Calculated properties

cubic Rb2MnF6, +0.8% biaxial strain parallel to (111) by DFT-PBEsol => magnetization M 0.33 μB per atom
SrHf7 in Pmm2, +1.5% biaxial strain parallel to (001) by SevenNet-0 (machine-learned potential) (remark: doubtful: it relaxed to a cell whose proportions differ from the given one's by over 8%) => E_strained − E_unstrained 2.534 meV/atom, average in-plane stress (tensile positive) 1.174 GPa
Pb5SnSe6 in P2/m, (010)-plane biaxial strain: +1.6%, cell clamped out of plane by DFT-r2SCAN => computed lowest direct bandgap 0.411 eV
C14 NbFe2, +1% biaxial strain parallel to (0001) by DFT-PBE => cell volume per atom 13.2 A^3/atom
TiO2 in P4_2/nmc, keeping the HfO2 lattice by DFT-PBEsol => computed lowest direct bandgap 2.107 eV; vs experiment: unstrained TiO2 (anatase, I41/amd): smallest direct gap 3.5 eV
ordered Hf0.5Zr0.5TaSi2 in Pmm2 by DFT-PBEsol => average DOS within approximately ±0.2 eV of the Fermi level 0.461 states/eV per atom
MgS2 in R-3m, relaxed from C2/m by PET-MAD-S 1.6 (machine-learned potential) => cell volume per atom 20.5 A^3/atom
BiSbSeTe2 in C2/m, C2/m order with 56% unlike pairs by PET-OMAD-S+D3(BJ) (machine-learned potential) => formation energy -0.24 eV/atom